DFT results

Within r²SCAN, Mg3In3Ga2 (C2/m) is found to have a plasma frequency of 7.33 eV, a rms Fermi velocity of 11.2 ×10⁵ m/s, a resistivity times mean free path of 10.8 ×10⁻¹⁶ Ω m², a lowest plasma frequency of 6.73 eV, a highest plasma frequency of 7.79 eV and a resistivity times mean free path along best axis of 9.56 ×10⁻¹⁶ Ω m².
Within r²SCAN, PtGeBi (P2_13) is found to have a plasma frequency of 2.76 eV, a rms Fermi velocity of 3.74 ×10⁵ m/s and a resistivity times mean free path of 26.2 ×10⁻¹⁶ Ω m².
Within r²SCAN, Ti5Pd6Sn (Immm) is found to have a plasma frequency of 2.89 eV, a rms Fermi velocity of 2.61 ×10⁵ m/s, a resistivity times mean free path of 17.2 ×10⁻¹⁶ Ω m², a lowest plasma frequency of 2.64 eV, a highest plasma frequency of 3.11 eV and a resistivity times mean free path along best axis of 16.0 ×10⁻¹⁶ Ω m².
orthorhombic URe2 was studied in r²SCAN, where its plasma frequency equals 3.04 eV, its rms Fermi velocity equals 2.33 ×10⁵ m/s, its resistivity times mean free path equals 14.2 ×10⁻¹⁶ Ω m², its lowest plasma frequency equals 2.74 eV, its highest plasma frequency equals 3.25 eV and its resistivity times mean free path along best axis equals 12.7 ×10⁻¹⁶ Ω m².